r2SCAN+rVV10 predicts that the band of the Si-O stretch of OH bonded to Hf and Si (one mode per cell) at the reacting site before the step O-Hf(OMe)3* + H2S → O-Hf(OMe)2(SH)* + MeOH (earlier: Hf(OMe)4 monomer binds at O-H and loses OMe as MeOH) on α-cristobalite SiO$_2$(101) surface with 4.9 single silanol groups per nm² (supercell cross-section 1.6 nm²) (remark: not checked against measurements) has an IR intensity per cell with the field normal to the surface of 59 km/mol.

PBEsol gives the band of the antisymmetric Si-C stretch of C bonded to four Si (the higher in wavenumber of 2 such; one mode per cell) at the reacting site after the step Si2H6(g) → Si2H5* + H* (at the two atoms of one dimer (bare Si and bare C)) on clean Si(001)-(2×1) surface (supercell cross-section 2.4 nm²) (remark: not checked against measurements; the product may have lower forms; less sure, as it couples to atoms that were held) an IR intensity per cell with the field normal to the surface of 0.0 km/mol.